DFT results

At the HLE16 level, neutral In on the Hf site (In_Hf) in MgIn2HfO6 (space group R3, no. 146) (cell size N_atoms = 40) shows a net spin magnetization integrated over the cell of 1.003 μ_B and a largest single-site spin moment (m_max) of 0.147 μ_B.
According to r2SCAN+D3(BJ), a neutral Br interstitial in ZrSe2Br2 (space group P-1) (30-atom cell) has a net spin magnetization integrated over the cell of 1 μ_B and a largest single-site spin moment (m_max) of 0.270 μ_B.